Calculated properties

Crystal  Theory  Remark  Adsorption energy from the free atom (negative if bound) [eV]
single Co adatom on the Cu(100) surface whose outermost layer is one-quarter In  r2SCAN+rVV10  this method missed its lab check on metal adatoms; the adatom is metastable, as it's lower once it enters or rearranges the surface; the added element's arrangement is assumed  -3.233